Simulation summary

crystal	space group	system	method	remark	surface formation energy [J m-2]
B2Er2Na2O10Se(102) slab	P21/c, No. 14	-	r2SCAN	-	0.92
Al10Ru2Th(001) slab	Cmcm, No. 63	-	r2SCAN	-	1.42
H3La2O(111) slab	Pn-3m, No. 224	-	r2SCAN+rVV10	-	0.68
Lu2Hf2O7	C2/m	(111) surface	r2SCAN	-	1.11
Ga2O5Sr2(010) slab	Pbca, No. 61	-	r2SCAN	-	1.23
perovskite CaIrO3(001) slab	-	-	r2SCAN	-	1.50
AgCdCuSe4Si(010) slab	Pc, No. 7	-	r2SCAN	-	0.17
CaH4O8P2(010) slab	P-1, No. 2	-	r2SCAN+rVV10	-	0.47
Ga2Se2Te(110) slab	Cc, No. 9	-	r2SCAN+rVV10	may be polar	0.54
Ho2O2S(01-11) slab	P-3m1, No. 164	-	r2SCAN	-	0.85
CrNb3S6(0001) slab	P6322, No. 182	-	r2SCAN	-	0.76
Bi8La4Zn3(103) slab	I-42m, No. 121	-	r2SCAN	-	0.57
Nb6PdRh(113) slab	P4/mmm, No. 123	-	r2SCAN	-	2.40
Bi2OSc4(001) slab	I4/mmm, No. 139	-	r2SCAN	-	0.52
Ca2Ge2Sn(301) slab	P4/mbm, No. 127	-	r2SCAN	-	0.70
Sr2GeSe4	Ama2	(100) surface	r2SCAN	-	0.43